Simulation summary

beta-dimagnesium diphosphate [C2/m] by an optimally tuned hybrid (PBE-based) -> calculated optimally tuned hybrid-functional separation between the lowest direct gap and the fundamental gap 0.26 eV, tuned short-range Hartree–Fock exchange fraction 36.8 %, second central moment of the Wannier function used in the tuning procedure 0.96 Å²
ordered Cd0.5Zn0.5SiAs2 [I-4] by an optimally tuned hybrid (PBE-based, with a spin-orbit correction) -> calculated optimally tuned hybrid-functional separation between the lowest direct gap and the fundamental gap 0.00 eV
ordered Ge0.5Si0.5O2 [I-4] by an optimally tuned hybrid (PBE-based, with a spin-orbit correction) -> calculated optimally tuned hybrid-functional separation between the lowest direct gap and the fundamental gap 0.09 eV
MgZnSn2As4 [I-4] by an optimally tuned hybrid (PBE-based, with a spin-orbit correction) -> calculated optimally tuned hybrid-functional separation between the lowest direct gap and the fundamental gap 0.00 eV
NbVO5 [P4/nmm] by an optimally tuned hybrid (PBE-based, with a spin-orbit correction) -> calculated optimally tuned hybrid-functional separation between the lowest direct gap and the fundamental gap 0.00 eV
ordered ZnSe0.8S0.2 [I-4] by an optimally tuned hybrid (PBE-based, with a spin-orbit correction) -> calculated optimally tuned hybrid-functional separation between the lowest direct gap and the fundamental gap 0.00 eV
MgBeSi2P4 [I-4] by an optimally tuned hybrid (PBE-based) -> calculated optimally tuned hybrid-functional separation between the lowest direct gap and the fundamental gap 0.00 eV, tuned short-range Hartree–Fock exchange fraction 24.5 %, second central moment of the Wannier function used in the tuning procedure 2.75 Å²
Bi14MoO24 [P1] by an optimally tuned hybrid (PBE-based, with a spin-orbit correction) -> calculated optimally tuned hybrid-functional separation between the lowest direct gap and the fundamental gap 0.05 eV
BaAl4O7 [Pnma] by an optimally tuned hybrid (PBE-based, with a spin-orbit correction) -> calculated optimally tuned hybrid-functional separation between the lowest direct gap and the fundamental gap 0.11 eV
MgSnP2 [I-42d] by an optimally tuned hybrid (PBE-based, with a spin-orbit correction) -> calculated optimally tuned hybrid-functional separation between the lowest direct gap and the fundamental gap 0.00 eV
CuPt-ordered GaAs0.5P0.5 [R3m] by an optimally tuned hybrid (PBE-based, with a spin-orbit correction) -> calculated optimally tuned hybrid-functional separation between the lowest direct gap and the fundamental gap 0.00 eV
TbCu3Te3 [R-3] by an optimally tuned hybrid (PBE-based) (remark: 4f levels left out) -> calculated optimally tuned hybrid-functional separation between the lowest direct gap and the fundamental gap 0.54 eV, tuned short-range Hartree–Fock exchange fraction 31.4 %, second central moment of the Wannier function used in the tuning procedure 3.28 Å²